First-principles data

Within r2SCAN, near-interfacial V_O defect containing 2 added F atoms, a-HfO$_{2}$ on a-InGaZn$_{4}$O$_{7}$ (d$_{int}$ = 1.0 Å (in a-HfO$_{2}$, from interface #1)) (remark: one site in one model; the defect moves or rebonds away from this site; a lower structure may be missing; not checked against measurements) is found to have a binding energy (positive if bound) relative to 2 separate atoms of interstitial F 4.1 Å into the amorphous HfO$_{2}$, Fermi level at the VBM of amorphous InGaZn$_{4}$O$_{7}$ of 0.27 eV.